Simulation summary

Crystal, Symmetry, Case, Functional, Mean outward shift of the defect site's first shell of neighbours [Å], Largest shift of a host atom [Å]
Ba3FeBi2O9, P-3m1, "neutral O vacancy (next to 2 Bi), 30-atom cell", r²SCAN, -0.164, 0.371
Ag1 Cl6 Pd1 Tl2, Fm-3m, "neutral V_Tl, periodic cell with 40 atoms", r²SCAN, 0.088, 0.094
Na2CdGeO4, I-4, "neutral Ge-on-Na antisite (site 1 of 2), 40-atom cell", r²SCAN, -0.076, 0.091
Cd5 Se2 Te6 Zn3, R3m, "neutral V_Cd (site 4 of 5), periodic cell with 48 atoms", r²SCAN, -0.289, 0.320
Al1 As2 Ga5 Sb4, Pmm2, "neutral V_Ga (site 3 of 5), periodic cell with 24 atoms", r²SCAN, -0.386, 0.996
Fe2Co3Pt, P-3m1, "neutral Co vacancy (14-fold site), 36-atom cell", r²SCAN, -0.022, 0.124
Pd1 Sr2 Zn1, R3m, "neutral Zn_Pd, periodic cell with 28 atoms", r²SCAN, -0.015, 0.055
Ca1 Cu6 O8, Fm-3m, "neutral V_O, periodic cell with 30 atoms", r²SCAN, 0.035, 0.114